With DFT-r2SCAN, we obtain for tetragonal Ge3Hf4SnTe4 (P-42m, No. 111) a line resistivity at 8 nm linewidth and 300 K (square cross-section, r2SCAN) of 24.5 μΩ-cm.
With r2SCAN+rVV10, we obtain for tetragonal Be3P2Se2 (I4_1/amd, No. 141) a bulk modulus B of 88 GPa.
Calculations on a (11-1)-oriented monoclinic BiScTe3 surface (C2/c, No. 15) with r2SCAN+D4 yield a surface energy per unit area of 0.3 J m-2.
Calculations on tetragonal Bi2Hf4NbPt (I4/mcm, No. 140) (gap: HSE06) with r2SCAN, with independent particles yield a thickness needed to block 193 nm light to OD 3 of 41 nm, a n (film, λ = 193 nm) of 2.02 and a thin-film extinction coefficient (k) at λ = 193 nm of 2.56.
With r2SCAN+rVV10, we obtain for tetragonal MgSbSc (P4/nmm, No. 129) a ρ_calc of 4.62 g/cm³, an energy relative to competing phases of 102 meV atom⁻¹, a cohesion energy of 3.59 eV atom⁻¹ and a density of states at the Fermi level of 0.37 per eV per atom.
Calculations on Na6Lu8O12(O2)3 (P21/c) with DFT-r2SCAN yield a ρ_calc of 7.27 g/cm³, an energy relative to competing phases of 111 meV atom⁻¹ and a cohesion energy of 5.67 eV atom⁻¹.
Calculations on orthorhombic Ga2HgO4 (Pnma, No. 62) with DFT-r2SCAN yield an E_f of -1.6 eV atom⁻¹.
With r2SCAN+rVV10, we obtain for LiMgTiWO6 (R3) a spin polarization ratio at the Fermi energy (absolute value) of 94 % and an energy gain of the FM state over the most stable alternative spin configuration of 7 meV per magnetic atom.